formula  symmetry  case  method  remark  result
ZrNiZn3  P-1  Cd dopant on a Zn site (6-fold site), 1 in 18  DFT-r2SCAN  -  DOS within ~0.4 eV of E_F 0.528 states/eV per atom
La2CoPdGe2N2  P-4m2  -  PET-OMat-S (machine-learned potential)  -  atomic volume 17.0 Å³ per atom
HfW3Mo4N8  Pm  O dopant on a N site (site 2 of 8), 1 in 16  DFT-PBEsol  -  DOS within ~0.4 eV of E_F 0.375 states/eV per atom
HfP2O6F2  P-3m1  -  r²SCAN+D3(BJ)-ATM  doubtful  directionally averaged hole effective mass (harmonic mean) 2.243 m₀
Cr3Mn4  I4/mmm  -  SevenNet-l3i5 (machine-learned potential)  without LO-TO splitting  top zone-centre optical mode 427 cm-1
MgPb3S3Se  R3m  neutral Mg-on-Pb antisite (site 1 of 3), 32-atom cell, from the pure elements  MS0  doubtful: it includes the strain energy of another functional's geometry  E_f -1.65 eV
PtAl4Si  P4/mmm  Bi substituting for Si, 1 in 4  DFT-r2SCAN  -  cell length a 4.307 Å; length of lattice vector c 5.867 Å; mean dopant–neighbour distance over the 8 closest atoms 2.841 Å; ΔV/V (per-atom volumes) 4.340 %
Hf2ZrNbS8  Pm  sheet, 1 layer  rev-vdW-DF2  -  workfunction 5.65 eV
HfZrSiGeO8  I-4m2  -  DFT-r2SCAN  -  Debye characteristic temperature from elastic data 605.9 K
HfNb2Se6  C2/m  -  rVV10  -  atomic volume 23.6 Å³ per atom
Zr3GeO8  I-42m  Ca dopant on a Zr site (8-fold site), 1 in 6  DFT-HSE06  -  theoretical maximum bandgap in the neighbourhood of the Fermi energy 4.066 eV; theoretical energy gap between occupied and unoccupied states 0.748 eV; cell spin magnetic moment 2 Bohr magnetons; largest single-site spin moment (m_max) 0.447 Bohr magnetons
Cs3KAg2As2  Pm  -  MACE-MPA-0 (machine-learned potential)  -  G_H 6.73 GPa; aggregate Young's modulus Y (VRH) 17.63 GPa; ν_VRH 0.310; v_L (polycrystal) 2.312 km/s; v_t (polycrystal) 1.212 km/s; Debye characteristic temperature from elastic data 121.8 K
Ti2BN  Cmcm  neutral B-on-N antisite, 32-atom cell, from the pure elements  DFT-PBEsol  -  E_f 2.89 eV
Na2TlPO4  I-42m  (100) face, 14.1 Å film  DFT-HSE06  -  ionization energy 6.36 eV
trigonal GeSb4Te7  -  Zr dopant on a Sb site (site 2 of 2), 1 in 16  rVV10  -  energy of substitution -1.29 eV
Sc2PAs  R-3m  neutral Li interstitial, 28-atom cell  TM  -  DOS within ~0.4 eV of E_F 0.154 states/eV per atom